Computed values

| formula | space group | system | theory | remark | result |
|---|---|---|---|---|---|
| hexagonal Pd7Pt2 | P-62m, no. 189 | - | EAM (force field) | - | stiffness matrix element C44 23.01 GPa; Poisson's ratio (Hill) 0.397; polycrystalline P-wave velocity 4.016 km s⁻¹; polycrystalline transverse sound velocity 1.663 km s⁻¹; Debye temperature ΘD from the average sound velocity 227.3 K |
| monoclinic FLaO4Te (010) surface | C2/m, no. 12 | 7.6 Å thick film | SG4 | - | electron affinity (EA) 3.9 eV |
| triclinic Al2O3S3Si2 | P1, no. 1 | - | r2SCAN+D4 | - | mean clamped-ion dielectric constant 4.898; direction-averaged n(0) 2.213 |
| rhombohedral AlCTi3 | R-3m, no. 166 | Nb-on-Al substitution (Nb_{Al}), site fraction 1/7 | r²SCAN | - | near-Fermi-level density of states (DOS, window half-width ≈ 0.4 eV) 0.597 states/eV per atom |
| rhombohedral AuMg4Pd2Rh (11-20) surface | R-3m, no. 166 | 4.5 Å thick film | r²SCAN | - | average distance from each atom to its closest neighbor 2.677 Å; film thickness (nucleus to nucleus) 2.645 Å; separation of the closest pair of atoms 2.613 Å |
| cubic CaIrY (110) surface | F-43m, no. 216 | 11.9 Å thick film | GGA-PBEsol | - | calculated band gap Eg 0.0 eV |
| rhombohedral Au6Ba2GaZn | R-3m, no. 166 | Cd-on-Ga substitution (Cd_{Ga}), site fraction 1/4 | GGA-PBEsol | - | ΔE_sub 1.1 eV |
| Cs2Rb2HgBi2 | R-3m | - | rev-vdW-DF2 | - | calculated largest spacing between adjacent energy levels near the Fermi level 0.227 eV; calculated occupied-unoccupied gap 0.227 eV |
| YTi3Pd12 | P4/mmm | neutral Ti vacancy (site 2 of 2), 32-atom cell, from the pure elements | GGA-PBEsol | - | E_form 4.2 eV |
| hexagonal Co2Cu3Ti3 (10-10) surface | P-62m, no. 189 | 16.8 Å thick film | r²SCAN | - | average distance from each atom to its closest neighbor 2.435 Å; film thickness (nucleus to nucleus) 15.41 Å; separation of the closest pair of atoms 2.310 Å |
| hexagonal Sn6V6Y | P6/mmm, no. 191 | Ga-on-Sn substitution (Ga_{Sn}) (6-fold site), site fraction 1/18 | r²SCAN | - | near-Fermi-level density of states (DOS, window half-width ≈ 0.4 eV) 0.583 states/eV per atom |
| tetragonal LaRhScSi2 | I-4m2, no. 119 | neutral Rh on the Sc site (Rh_{Sc}), 25-atom cell, chemical potentials of the pure elements | SCAN+rVV10 | doubtful: it includes the strain energy of another functional's geometry | E_form -0.5 eV |